Simulation summary

[DFT-LDA] β-GaSe [P63/mmc], at 0.5 GPa (remark: doubtful): electron effective mass m* = 0.32 m0; vs measured: GaSe (hexagonal, P63/mmc) at ambient pressure: electron mass = 1.6 m_e (along c)
[DFT (PBEsol)] orthorhombic Sn2SiGeO8 [Immm, orthorhombic], (001) biaxial strain, ε = -1.5%: electron effective mass m* = 0.25 m0
[r2SCAN meta-GGA] Pb2HfTiS6 [Pmm2] (remark: doubtful): electron effective mass m* = 0.78 m0
[DFT (PBE)] ScPb2TaO6 [Amm2] (remark: doubtful): electron effective mass m* = 0.73 m0
[RPBE] rhombohedral barium titanate, (10-10) biaxial strain, ε = +1.6%: electron effective mass m* = 1.27 m0; vs measured: BaTiO3 (P4mm): electron mass = 6.5 m_e (n-type)
[r2SCAN meta-GGA] orthorhombic Ba3HfTi2O9 [Cmmm, orthorhombic]: electron effective mass m* = 0.73 m0
[PBE+D3(BJ)] WSTe [R3m], at 1 GPa: electron effective mass m* = 0.42 m0
[DFT (PBE)] monoclinic YSc2In3N6 [Cm, monoclinic]: electron effective mass m* = 0.15 m0